DFT results

Crystal  Space group  Case  Method  Frequency at 50% cumulative lattice thermal conductivity [1/cm]  Frequency at 90% cumulative lattice thermal conductivity [1/cm]
MnSc2TeO8  Cmmm, no. 65  at 300 K  r2SCAN+U  99  265